Hf-Ti-Rh compound Hf3TiRh2 (P4mm), (001) biaxial strain, ε = -2.25% by hybrid DFT (HSE06) -> mean density of states in a window of roughly ±0.2 eV centred on E_F 0.387 states/eV per atom, elastic strain energy 15.51 meV/atom, direction-averaged in-plane stress σ_ip (positive for tension) -6.220 GPa
yttrium germanide YGe3 (Cmcm), (010) biaxial strain, ε = +0.8% by AM05 -> mean density of states in a window of roughly ±0.2 eV centred on E_F 0.323 states/eV per atom